Computed values

When the (0 0 1) facet of LiAlSi2O6 (C2/c, #15) (d_slab = 7.4 Å) is calculated with HISS (remark: doubtful: it includes the strain energy of another functional's geometry), the surface energy is 1.65 J m⁻². When tellurium-site arsenic (next to 1 V and 2 Zr) in Zr3VTe8 (R-3m, #166) (on 1 of 16 sublattice sites) is calculated with rVV10, the lattice constant a is 7.840 angstrom, the unit-cell edge length c is 20.82 angstrom, the mean dopant–neighbour distance over the 3 closest atoms is 2.625 angstrom and the volume change per atom is -1.195 %. We ran DFT (LDA) on a neutral missing palladium atom (site 2 of 2) in YPd4Zn8 (C2/m, #12) (26-atom supercell, referenced to the pure elements) (remark: doubtful: it includes the strain energy of another functional's geometry) and found that its defect formation energy is 2.62 eV. When the (1 0 0) facet of hafnium germanate (HfGeO4) (I41/amd, #141) (d_slab = 10.0 Å) is calculated with DFT-HSE06, the calculated E_gap is 5.13 eV. We ran PET-OMAD-S (machine-learned potential) on Ru5RhPt2 (P3m1, #156) and found that its bulk modulus B is 303 GPa. When the (0 1 0) facet of Sc6PtSe5 (C2/m, #12) (d_slab = 11.5 Å) is calculated with DFT-HSE06, the calculated direct gap Eg,dir is 0.303 eV. When Zr3TiCo2Ge2 (Pm) is calculated with DFT-PBEsol, the mean density of states in a window of roughly ±0.4 eV centred on EF is 0.872 states/eV per atom. When a neutral Sb-on-As antisite (site 3 of 3) in Al6As5Sb (R3) (48-atom cell) is calculated with r2SCAN-L, the calculated largest gap near EF is 1.612 eV and the calculated gap between the highest occupied and lowest unoccupied levels is 1.612 eV.